DFT results

a GaSe/GeBi$_2$Te$_4$ heterobilayer was studied in HSE06 with a spin-orbit shift, where its theoretical bandgap of GeBi$_2$Te$_4$ equals 0.532 eV and its theoretical bandgap of GaSe equals 2.983 eV.